DFT results

Within PBE+D3(BJ), a 2D form of MoSeTe in R3m (3 layers) (remark: doubtful: the gap is so narrow that the bands may be inverted) is found to have a m_e* of 0.65 m_e.
Within LDA (VWN), a 2D form of CdI2-type MgI2 in P-3m1 (2 layers) is found to have a m_e* of 0.41 m_e.
Within r2SCAN+rVV10, Al2Ga4Se3S3 in Cm (remark: doubtful) is found to have a m_e* of 0.45 m_e.
Na2TaNbO6 in R3 was studied in PBE, where its m_e* equals 0.72 m_e.